Computed values

Within rev-vdW-DF2 on r²SCAN+rVV10 geometries, one Cl2 molecule in densified non-crystalline SiO2 (single-cell bottleneck in a ring containing 10 silicon and 10 oxygen atoms, center-to-nearest-atom distance 2.14 Å in the pristine glass, closest approach 2.39 Å between Cl and O) (remark: not checked against measurements; the glass is a bond-switching model; for the intact gas, which may also react with the glass) is found to have an ETS − E_gas for permeation (TS: highest point of the easiest path through the glass, gas: free-gas reference state) of 3.05 eV and an activation energy for diffusion, from the most stable site to the top of the easiest path through the glass of 2.99 eV.